r²SCAN ΔSCF on r²SCAN+rVV10 geometries predicts that a C atom (in CH3Cl3MoO; bonded to 3 H and O) of the adsorbed product of the step O-MoCl4* + MeOH → O-MoCl3(OMe)* + HCl (earlier: MoCl5 binds at O-H and loses Cl as HCl) on α-cristobalite SiO2(101) with 4.9 Q³ silanols/nm² (coverage 0.61 per nm²) (remark: its lab check passed, but had no case like this; the product may have lower forms) has a C 1s core-electron binding energy (CEBE) from the adsorbate-free substrate's vacuum level on a scale anchored to one measured line of 292.46 eV.